Computed values

r2SCAN+rVV10 gives Ba3BAsS7 (space group Pnma) a √⟨u²⟩ per Cartesian component for Ba at 0 K of 0.043 angstrom, a √⟨u²⟩ per Cartesian component for B at 0 K of 0.062 angstrom, a √⟨u²⟩ per Cartesian component for As at 0 K of 0.041 angstrom and a √⟨u²⟩ per Cartesian component for S at 0 K of 0.060 angstrom.
r²SCAN predicts that orthorhombic perovskite ScSmO3 has a √⟨u²⟩ per Cartesian component for Sm at 0 K of 0.032 angstrom, a √⟨u²⟩ per Cartesian component for Sc at 0 K of 0.039 angstrom and a √⟨u²⟩ per Cartesian component for O at 0 K of 0.056 angstrom.
r²SCAN predicts that Al16Ir7Zr6 (space group Fm-3m) has a √⟨u²⟩ per Cartesian component for Zr at 0 K of 0.038 angstrom, a √⟨u²⟩ per Cartesian component for Ir at 0 K of 0.029 angstrom and a √⟨u²⟩ per Cartesian component for Al at 0 K of 0.048 angstrom.
r2SCAN+U predicts that V2Ni2SrO8 (space group I4_1cd) has a √⟨u²⟩ per Cartesian component for Sr at 0 K of 0.046 angstrom, a √⟨u²⟩ per Cartesian component for Ni at 0 K of 0.040 angstrom, a √⟨u²⟩ per Cartesian component for V at 0 K of 0.037 angstrom and a √⟨u²⟩ per Cartesian component for O at 0 K of 0.058 angstrom.
r²SCAN predicts that MgSr2BaSi2O8 (space group P-3m1) has a √⟨u²⟩ per Cartesian component for Ba at 0 K of 0.039 angstrom, a √⟨u²⟩ per Cartesian component for Sr at 0 K of 0.039 angstrom, a √⟨u²⟩ per Cartesian component for Mg at 0 K of 0.048 angstrom, a √⟨u²⟩ per Cartesian component for Si at 0 K of 0.040 angstrom and a √⟨u²⟩ per Cartesian component for O at 0 K of 0.061 angstrom.
r2SCAN+rVV10 predicts that ThAgRbSe3 (space group Cmcm) has a √⟨u²⟩ per Cartesian component for Rb at 0 K of 0.055 angstrom, a √⟨u²⟩ per Cartesian component for Ag at 0 K of 0.048 angstrom, a √⟨u²⟩ per Cartesian component for Th at 0 K of 0.032 angstrom and a √⟨u²⟩ per Cartesian component for Se at 0 K of 0.044 angstrom.
r²SCAN gives KNO3 phase IV a √⟨u²⟩ per Cartesian component for K at 0 K of 0.067 angstrom, a √⟨u²⟩ per Cartesian component for N at 0 K of 0.064 angstrom and a √⟨u²⟩ per Cartesian component for O at 0 K of 0.086 angstrom.
r2SCAN+rVV10 gives ScAgBaSe3 (space group Cmcm) a √⟨u²⟩ per Cartesian component for Ag at 0 K of 0.046 angstrom, a √⟨u²⟩ per Cartesian component for Ba at 0 K of 0.041 angstrom, a √⟨u²⟩ per Cartesian component for Sc at 0 K of 0.052 angstrom and a √⟨u²⟩ per Cartesian component for Se at 0 K of 0.044 angstrom.
r²SCAN predicts that Ga3Ni20B6 (space group Fm-3m) has a √⟨u²⟩ per Cartesian component for Ni at 0 K of 0.039 angstrom, a √⟨u²⟩ per Cartesian component for Ga at 0 K of 0.042 angstrom and a √⟨u²⟩ per Cartesian component for B at 0 K of 0.057 angstrom.
r²SCAN predicts that Ti4Ba2O9F2 (space group C2/m) has a √⟨u²⟩ per Cartesian component for Ba at 0 K of 0.037 angstrom, a √⟨u²⟩ per Cartesian component for Ti at 0 K of 0.040 angstrom, a √⟨u²⟩ per Cartesian component for O at 0 K of 0.056 angstrom and a √⟨u²⟩ per Cartesian component for F at 0 K of 0.061 angstrom.
r2SCAN+rVV10 predicts that MgZnSe2 (space group R3m) has a √⟨u²⟩ per Cartesian component for Mg at 0 K of 0.060 angstrom, a √⟨u²⟩ per Cartesian component for Zn at 0 K of 0.050 angstrom and a √⟨u²⟩ per Cartesian component for Se at 0 K of 0.045 angstrom.
r²SCAN predicts that Al5La3O12 (space group Ia-3d) has a √⟨u²⟩ per Cartesian component for La at 0 K of 0.031 angstrom, a √⟨u²⟩ per Cartesian component for Al at 0 K of 0.043 angstrom and a √⟨u²⟩ per Cartesian component for O at 0 K of 0.052 angstrom.
r²SCAN gives AgCaP (space group Pnma) a √⟨u²⟩ per Cartesian component for Ca at 0 K of 0.050 angstrom, a √⟨u²⟩ per Cartesian component for Ag at 0 K of 0.046 angstrom and a √⟨u²⟩ per Cartesian component for P at 0 K of 0.051 angstrom.
r²SCAN gives Al2Ga2Ca (space group I4/mmm) a √⟨u²⟩ per Cartesian component for Ca at 0 K of 0.056 angstrom, a √⟨u²⟩ per Cartesian component for Ga at 0 K of 0.045 angstrom and a √⟨u²⟩ per Cartesian component for Al at 0 K of 0.055 angstrom.
r2SCAN+rVV10 predicts that YbFrCl3 (space group Pm-3m) has a √⟨u²⟩ per Cartesian component for Fr at 0 K of 0.045 angstrom, a √⟨u²⟩ per Cartesian component for Yb at 0 K of 0.037 angstrom and a √⟨u²⟩ per Cartesian component for Cl at 0 K of 0.069 angstrom.
r²SCAN gives Cr3CoMg2S8 (space group R-3m) a √⟨u²⟩ per Cartesian component for Mg at 0 K of 0.056 angstrom, a √⟨u²⟩ per Cartesian component for Co at 0 K of 0.039 angstrom, a √⟨u²⟩ per Cartesian component for Cr at 0 K of 0.041 angstrom and a √⟨u²⟩ per Cartesian component for S at 0 K of 0.048 angstrom.
r²SCAN predicts that CrMgN2 (space group P6_3/mmc) has a √⟨u²⟩ per Cartesian component for Mg at 0 K of 0.045 angstrom, a √⟨u²⟩ per Cartesian component for Cr at 0 K of 0.032 angstrom and a √⟨u²⟩ per Cartesian component for N at 0 K of 0.047 angstrom.
r2SCAN+rVV10 gives CaRbAs (space group P4/nmm) a √⟨u²⟩ per Cartesian component for Rb at 0 K of 0.061 angstrom, a √⟨u²⟩ per Cartesian component for Ca at 0 K of 0.053 angstrom and a √⟨u²⟩ per Cartesian component for As at 0 K of 0.048 angstrom.
r²SCAN gives BaMgS2O8 (space group R-3) a √⟨u²⟩ per Cartesian component for Ba at 0 K of 0.040 angstrom, a √⟨u²⟩ per Cartesian component for Mg at 0 K of 0.052 angstrom, a √⟨u²⟩ per Cartesian component for S at 0 K of 0.041 angstrom and a √⟨u²⟩ per Cartesian component for O at 0 K of 0.061 angstrom.
r2SCAN+rVV10 gives Cs2GeS4 (space group C2/m) a √⟨u²⟩ per Cartesian component for Cs at 0 K of 0.050 angstrom, a √⟨u²⟩ per Cartesian component for Ge at 0 K of 0.046 angstrom and a √⟨u²⟩ per Cartesian component for S at 0 K of 0.061 angstrom.
r²SCAN predicts that KBe2BO3F2 (space group R32) has a √⟨u²⟩ per Cartesian component for K at 0 K of 0.065 angstrom, a √⟨u²⟩ per Cartesian component for Be at 0 K of 0.060 angstrom, a √⟨u²⟩ per Cartesian component for B at 0 K of 0.054 angstrom, a √⟨u²⟩ per Cartesian component for O at 0 K of 0.059 angstrom and a √⟨u²⟩ per Cartesian component for F at 0 K of 0.072 angstrom.
r²SCAN gives ZnAs (space group P-1) a √⟨u²⟩ per Cartesian component for Zn at 0 K of 0.053 angstrom and a √⟨u²⟩ per Cartesian component for As at 0 K of 0.044 angstrom.
r²SCAN predicts that CaCsP3O9 (space group Pnma) has a √⟨u²⟩ per Cartesian component for Cs at 0 K of 0.049 angstrom, a √⟨u²⟩ per Cartesian component for Ca at 0 K of 0.048 angstrom, a √⟨u²⟩ per Cartesian component for P at 0 K of 0.046 angstrom and a √⟨u²⟩ per Cartesian component for O at 0 K of 0.067 angstrom.
r²SCAN predicts that L12 Zn3Nb has a √⟨u²⟩ per Cartesian component for Nb at 0 K of 0.033 angstrom and a √⟨u²⟩ per Cartesian component for Zn at 0 K of 0.042 angstrom.
r²SCAN gives BiGa2Al(BO3)4 (space group C2) a √⟨u²⟩ per Cartesian component for Bi at 0 K of 0.031 angstrom, a √⟨u²⟩ per Cartesian component for Ga at 0 K of 0.035 angstrom, a √⟨u²⟩ per Cartesian component for Al at 0 K of 0.043 angstrom, a √⟨u²⟩ per Cartesian component for B at 0 K of 0.050 angstrom and a √⟨u²⟩ per Cartesian component for O at 0 K of 0.054 angstrom.
r²SCAN gives ordered Ba1.5Sr0.5Si (space group Pmc2_1) a √⟨u²⟩ per Cartesian component for Ba at 0 K of 0.046 angstrom, a √⟨u²⟩ per Cartesian component for Sr at 0 K of 0.054 angstrom and a √⟨u²⟩ per Cartesian component for Si at 0 K of 0.063 angstrom.
r²SCAN predicts that SnGaMn (space group I4/mmm) has a √⟨u²⟩ per Cartesian component for Mn at 0 K of 0.046 angstrom, a √⟨u²⟩ per Cartesian component for Ga at 0 K of 0.046 angstrom and a √⟨u²⟩ per Cartesian component for Sn at 0 K of 0.039 angstrom.
r2SCAN+rVV10 predicts that ordered Hg0.5Zn0.5Te (space group Pmn2_1) has a √⟨u²⟩ per Cartesian component for Hg at 0 K of 0.049 angstrom, a √⟨u²⟩ per Cartesian component for Zn at 0 K of 0.052 angstrom and a √⟨u²⟩ per Cartesian component for Te at 0 K of 0.042 angstrom.
r2SCAN+U predicts that NbCrBa2O6 (space group P6_3/mmc) has a √⟨u²⟩ per Cartesian component for Ba at 0 K of 0.035 angstrom, a √⟨u²⟩ per Cartesian component for Cr at 0 K of 0.036 angstrom, a √⟨u²⟩ per Cartesian component for Nb at 0 K of 0.030 angstrom and a √⟨u²⟩ per Cartesian component for O at 0 K of 0.057 angstrom.
r²SCAN predicts that MnBaP2S8 (space group P-3) has a √⟨u²⟩ per Cartesian component for Ba at 0 K of 0.045 angstrom, a √⟨u²⟩ per Cartesian component for Mn at 0 K of 0.043 angstrom, a √⟨u²⟩ per Cartesian component for P at 0 K of 0.047 angstrom and a √⟨u²⟩ per Cartesian component for S at 0 K of 0.056 angstrom.
r²SCAN predicts that Li2B3O4F3 (space group P2_12_12_1) has a √⟨u²⟩ per Cartesian component for Li at 0 K of 0.087 angstrom, a √⟨u²⟩ per Cartesian component for B at 0 K of 0.056 angstrom, a √⟨u²⟩ per Cartesian component for O at 0 K of 0.060 angstrom and a √⟨u²⟩ per Cartesian component for F at 0 K of 0.071 angstrom.
r²SCAN predicts that α-Ge3N4 has a √⟨u²⟩ per Cartesian component for Ge at 0 K of 0.033 angstrom and a √⟨u²⟩ per Cartesian component for N at 0 K of 0.052 angstrom.